Compound; Symmetry; Case; Theory; Remark; Result
TaTlK₃O₃F₃; I4mm; -; r²SCAN+rVV10; -; "ρ_calc 5.34 g/cc; energy above the convex hull of competing phases 36 meV atom⁻¹; cohesive energy (E_coh) 4.99 eV per atom"
Sn₃In₂Mg₃As₈; P4̄2m; Ge_In; the study of a defect (r²SCAN+rVV10, against HSE06's band edges); -; E_f(defect) at EF = (EV + EC)/2 for the most favorable chemical potentials -0.63 eV
Ca₂RbAsBr₂; P3̄m1; -; hybrid DFT (HSE06); -; calculated band gap Eg 2.00 eV
BiSI (bismuth thioiodide); P3̄m1; compare: structure; LDA against the same structure relaxed again; -; relative energy ΔE_LDA with respect to the trial's reported lower-energy structure 36 meV atom⁻¹
K3Zr8O8N4; P-3m1; -; DFT (r2SCAN); -; K0 124 GPa
Al₅MnAg₈K₂F₂₈; P4/m; (001) surface plane, slab: large; the study of adsorption in HSE06+D4 (starting from r²SCAN+rVV10's structures); on one of two sides that nearly tie; CO adsorption energy (HSE06+D4) -0.87 eV
Fe7Rh2Ga; P4/mmm; -; DFT (r2SCAN); -; magnetic moment 2.03 Bohr magnetons per atom
Ru₂V₂Ti; I4/mmm; (116) surface plane; DFT (r2SCAN); -; surface energy 2.90 J/m²